Simulation summary

Ge on N's site in wurtzite GaN [P63mc] (charge 0, spin 1/2, about C1 symmetry, nucleus: Ga with 3 N at 1.95 Å and 1 Ge at 2.24 Å, 2.24 Å from the atom with the most spin) was studied in DD-PBE0 on HSE06 geometries, where its ⁶⁹Ga quadrupolar coupling constant CQ equals -11.6 MHz and its spin-up minus spin-down electron count in the atom's Voronoi cell equals 0.001 electrons.